Computed values

- cubic Pt(111) slab [Fm3̄m, no. 225], 11.5 Å thin film: PW91 density of states within about 0.2 eV of the Fermi level 2.062 states/eV per atom
- orthorhombic Mn₂FeSn(100) slab [Ama2, no. 40], 6.3 Å thin film: DFT-LDA density of states within about 0.2 eV of the Fermi level 1.494 states/eV per atom, spin polarisation near the Fermi level -3.46 %, largest spin moment on one atom 2.786 μB
- Ti2NbAl3 [P-3m1], (10-10) surface, 7.8 Å film: DFT (PBE) density of states within about 0.2 eV of the Fermi level 0.878 states/eV per atom
- hcp Fe [P63/mmc], (10-10) surface, 17.0 Å film: DFT (PBE) (remark: doubtful) density of states within about 0.2 eV of the Fermi level 1.619 states/eV per atom
- monoclinic Nb₄CN(010) slab [P2₁/m, no. 11], 7.8 Å thin film: r2SCAN meta-GGA density of states within about 0.2 eV of the Fermi level 0.721 states/eV per atom
- trigonal WAlN₂(112̄0) slab [P3m1, no. 156], 4.5 Å thin film: AM05 density of states within about 0.2 eV of the Fermi level 0.250 states/eV per atom
- orthorhombic WMoGe₂Si₂(010) slab [Amm2, no. 38], 7.0 Å thin film: revPBE density of states within about 0.2 eV of the Fermi level 0.689 states/eV per atom
- orthorhombic PtNiSi₂ [Pmn2₁, no. 31]: DFT (PBE) density of states within about 0.2 eV of the Fermi level 0.299 states/eV per atom
- tetragonal LaNi₂Ge₂(100) slab [I4/mmm, no. 139], 4.2 Å thin film: PW91 density of states within about 0.2 eV of the Fermi level 0.889 states/eV per atom
- Ag2NiSn [P4/nmm], (100) surface, 4.2 Å film: r2SCAN meta-GGA density of states within about 0.2 eV of the Fermi level 0.553 states/eV per atom
- tetragonal TiZrCN(110) slab [P4/mmm, no. 123], 9.0 Å thin film: DFT (PBEsol) density of states within about 0.2 eV of the Fermi level 0.264 states/eV per atom
- TiFe, film with its surfaces parallel to the (110) planes, approx. thickness 8 Å, Co instead of the outermost Fe: DFT (PBEsol) density of states within about 0.2 eV of the Fermi level 0.534 states/eV per atom